Computed values

SnGa4Ba2Ge3 (P-4m2) by DFT (r2SCAN) -> D(EF) 0.32 per eV per atom
In2PtPd3La2 (P3m1) by DFT (r2SCAN) -> D(EF) 0.46 per eV per atom
Zn2AgZr2 (P4/mbm) by DFT (r2SCAN) -> D(EF) 0.63 per eV per atom
RuMgP (P-62m) by DFT (r2SCAN) -> D(EF) 0.28 per eV per atom
ordered Mg1.5Zn0.5Ga (Cmmm) by DFT (r2SCAN) -> D(EF) 0.32 per eV per atom
CdEu3O (Pm-3m) by r2SCAN+rVV10 -> D(EF) 1.25 per eV per atom
RuLa2 (C2/m) by r2SCAN+rVV10 -> D(EF) 0.64 per eV per atom
Cu2RhSe4 (P2/m) by DFT (r2SCAN) -> D(EF) 0.48 per eV per atom